Simulation summary

With DFT-r2SCAN, we obtain for Ga₄In₄Mg(001) surface (I4/mmm) (7.1 Å film) (remark: doubtful) a density of states within about 0.2 eV of the Fermi level of 0.216 states/eV per atom. Calculations on a neutral Ni vacancy in NiAl7 (Fm-3m) (64-atom cell) with PBEsol+DMFT yield a largest lasting moment of a d shell in the paramagnet of 0.039 μB and a largest instantaneous moment of a d shell of 0.971 μB.